Task: estimate the PBE+D3(BJ) result for a substitutional In impurity at the Sn site in 2H-tin(IV) sulfide (P-3m1, #164) (1 in 9).
Answer: cell length a 3.692 angstrom, length of lattice vector c 5.599 angstrom, average bond length at the dopant site (6 nearest neighbors) 2.626 angstrom and relative change in volume per atom -2.126 %

In the lab, AlN (P63mc) shows an ionisation energy of 9.5 eV (air-exposed epitaxial film, unchanged after sputter and anneal, synchrotron ARUPS).
Task: estimate the DFT-PBE result for the (10-10) surface of aluminum nitride (13.6 Å film).
Answer: ionisation energy 5.64 eV

Task: estimate the DFT-r2SCAN result for SrSbBi (P4/nmm, #129).
Answer: cell length a 4.754 angstrom, length of lattice vector c 9.668 angstrom, theoretical density 6.360 g cm⁻³, average nearest-neighbor distance 2.994 angstrom and mean shortest distance from Bi to any other atom 2.857 angstrom

Task: estimate the DFT-r2SCAN result for a neutral Si interstitial in Ge5Si3 (R3m) (32-atom cell).
Answer: largest atomic shift in the host crystal 0.085 angstrom

Q: What does DFT-PBEsol give for the (100) surface of TiNbO₄ (I-4m2, #119) (5.9 Å film)?
A: The average nearest-neighbor distance is 1.894 angstrom, the distance between the top and bottom atomic planes of the slab is 4.732 angstrom and the minimum distance between any two atoms is 1.794 angstrom.

Q: What does WC give for InGa2Al3As6 (Cm)?
A: The theoretical min. direct gap is 0.880 eV.

Task: estimate the DFT-PBEsol result for the (100) surface of In2Al2S5O (C2) (13.6 Å film).
Answer: ionisation energy 5.68 eV

Experiment gives the (110) surface of AlSb (F-43m) an electron affinity of 3.65 eV (single crystal, (110) face, photoelectric threshold minus gap).
Task: estimate the DFT-PBE result for the (110) surface of aluminum antimonide (8.7 Å film).
Answer: CBM depth below vacuum 3.96 eV

Task: estimate the HSE06@PBE result for a sheet of rhombohedral SbI3 (R-3) (1 layer).
Answer: ionisation energy 6.50 eV

Q: What does HSE06@PBE give for a neutral O vacancy (next to 3 Ga) in In₂GaAlO₆ (P-6m2, #187) (30-atom cell)?
A: The theoretical maximum gap around the Fermi energy is 2.524 eV and the theoretical energy separation between the highest filled and lowest empty states is 2.524 eV.

Q: What does DFT-PBE give for the (11-20) surface of IrAuIn₄ (R-3m, #166) (6.9 Å film)?
A: The average nearest-neighbor distance is 2.744 angstrom, the distance between the top and bottom atomic planes of the slab is 5.084 angstrom and the minimum distance between any two atoms is 2.699 angstrom.

Experiment gives bulk In0.5Ga0.5Sb (alloy, F-43m) a band gap of 0.43 eV.
Task: estimate the DFT-PBEsol result for the (11-20) surface of ordered In₀.₅Ga₀.₅Sb (P3m1, #156) (4.5 Å film).
Answer: theoretical band gap Eg 1.25 eV

Q: What does DFT-PBEsol give for the (100) surface of Hf₃Ge₂ (P4/mbm, #127) (7.1 Å film)?
A: The average nearest-neighbor distance is 2.688 angstrom, the distance between the top and bottom atomic planes of the slab is 5.660 angstrom and the minimum distance between any two atoms is 2.611 angstrom.

Task: estimate the vdW-DF2 result for a neutral interstitial O atom in C15 MgCu₂ (24-atom cell).
Answer: DOS within ~0.4 eV of EF 0.325 states/eV per atom

Q: What does DFT-PBE give for a neutral Sb-on-Te antisite defect (next to 4 Bi and 2 Sb) in a sheet of BiSbTe₃ (20-atom cell)?
A: The work function is 4.98 eV.

Task: estimate the DFT (LDA) result for a substitutional C impurity at the As site in boron arsenide (P6₃/mmc, #194) (1 in 24).
Answer: energy of substitution 0.59 eV

Q: What does DFT-r2SCAN give for a neutral Ge vacancy in Mg2GeSiO6 (R3) (40-atom cell)?
A: The net μ_spin per cell is 4 Bohr magnetons and the highest spin moment of any atom is 0.519 Bohr magnetons.

Q: What does PET-OMAD-S (machine-learned potential) give for In5As2Sb3 (I-4m2)?
A: The elastic modulus C44 is 29.20 GPa, the polycrystalline Poisson's ratio ν (Hill average) is 0.296, the hardness (Vickers, empirical estimate) is 3.271 GPa, the longitudinal sound velocity vl (polycrystalline) is 3.635 km/s, the speed of sound (shear waves, polycrystal) is 1.957 km/s and the Debye temperature from elastic constants is 204.9 K.

Task: estimate the DFT-PBEsol result for a neutral Nb vacancy in cubic perovskite BaNbO3 (Pm-3m) (40-atom cell, from the pure elements) (remark: doubtful).
Answer: formation energy 2.93 eV

Task: estimate the DFT-PBE result for the (010) surface of InGa₂Al₂As₅ (Cm, #8) (6.2 Å film).
Answer: average nearest-neighbor distance 2.493 angstrom, distance between the top and bottom atomic planes of the slab 4.789 angstrom and minimum distance between any two atoms 2.451 angstrom

Q: What does DFT-PBEsol give for a neutral P self-interstitial in tungsten phosphide (P-6m2, #187) (36-atom cell, P-rich)?
A: The formation energy is 5.37 eV.

Q: What does DFT-PBE give for the (0001) surface of Nb2Mn (P-3m1) (5.7 Å film) (remark: doubtful)?
A: The DOS within ~0.2 eV of EF is 1.111 states/eV per atom.

Task: estimate the vdW-DF-cx result for PtOS (P3m1, #156).
Answer: volume 13.8 Å3/atom

Q: What does DFT (LDA) give for a two-dimensional crystal of ordered W₀.₅Mo₀.₅Te₂ (Pmma, #51) (3 layers)?
A: The CBM depth below vacuum is 4.11 eV.